Calculated properties

Ga2In2Se3Te (P3m1, No. 156) / PBE+D3(BJ) / heat of formation: -0.44 eV/atom
CeBrCl2 (Pm, No. 6) / PET-OMat-S (machine-learned potential) / heat of formation: -2.31 eV/atom